| Compound | Case | Theory | Total intrinsic atomic orbital (IAO) charge on the outer waters [e] |
|---|---|---|---|
| [Zn(H2PO4)3(H2O)3]⁻ in aqueous solution | octahedral, singlet, ligand bound by 2 phosphoryl O and 1 phosphoryl OH, protonated at coordinated phosphoryl O and phosphoryl O ×5; ligand, in any protonation state: phosphate | ωB97M-V/SMD//B3LYP-D4 with 12 explicit outer waters | -0.10 |